DFT results

crystal, symmetry, theory, result, lab value
AlAs4Cd4Ga3S4, R3m, DFT (PBEsol), GH 29.14 GPa; E_VRH 76.09 GPa; single-crystal elastic constant C11 108.6 GPa; single-crystal elastic constant C12 43.17 GPa; single-crystal elastic constant C13 39.52 GPa; single-crystal elastic constant C33 125.9 GPa, -
Hf2Pd3Ag, P4mm, PET-OMat-S (machine-learned potential), GH 48.17 GPa; E_VRH 129.9 GPa; single-crystal elastic constant C11 177.0 GPa; single-crystal elastic constant C12 148.0 GPa; single-crystal elastic constant C13 101.4 GPa; single-crystal elastic constant C33 227.9 GPa, -
O3Y2, R-3c, r2SCAN meta-GGA, GH 66.82 GPa; E_VRH 174.2 GPa; single-crystal elastic constant C11 271.5 GPa; single-crystal elastic constant C12 135.0 GPa; single-crystal elastic constant C13 94.86 GPa; single-crystal elastic constant C33 182.8 GPa, "O3Y2 (Ia-3): shear modulus = 67 GPa, Young's modulus = 180 GPa (ceramic, 298 K)"
EuSSe, Cm, PET-OMat-S (machine-learned potential), GH 17.40 GPa; E_VRH 44.44 GPa; highest Gamma-point phonon wavenumber of the calculated cell 384.3 cm⁻¹; excess enthalpy over a mechanical mixture of Immm EuSe2 and Immm EuS2 16.25 meV atom⁻¹; ν_VRH 0.277; longitudinal wave speed cL in a polycrystal 3.203 km/s, -
Al2Au2BaMg, P-3m1, PET-MAD-S 1.6 (machine-learned potential), GH 30.68 GPa; E_VRH 79.62 GPa; single-crystal elastic constant C11 132.3 GPa; single-crystal elastic constant C12 54.37 GPa; single-crystal elastic constant C13 31.11 GPa; single-crystal elastic constant C33 102.6 GPa, -
Lu4O3S5, Cm, MACE-MPA-0+D3(BJ) (machine-learned potential), GH 26.42 GPa; E_VRH 71.30 GPa; highest Gamma-point phonon wavenumber of the calculated cell 799.7 cm⁻¹; ν_VRH 0.350; longitudinal wave speed cL in a polycrystal 4.095 km/s; S-wave velocity of the polycrystalline material 1.970 km/s, -
N3PRu2, Pm, MACE-MPA-0 (machine-learned potential), GH 33.28 GPa; E_VRH 91.70 GPa; highest Gamma-point phonon wavenumber of the calculated cell 839.6 cm⁻¹; excess enthalpy over a mechanical mixture of Pnnm RuN2 and Pnnm RuP2 119.7 meV atom⁻¹; ν_VRH 0.378; longitudinal wave speed cL in a polycrystal 4.888 km/s, -
RuPdGa2, P4/mmm, PET-MAD-S 1.6 (machine-learned potential), GH 76.01 GPa; E_VRH 199.4 GPa; single-crystal elastic constant C11 271.0 GPa; single-crystal elastic constant C12 151.2 GPa; single-crystal elastic constant C13 113.3 GPa; single-crystal elastic constant C33 292.3 GPa, -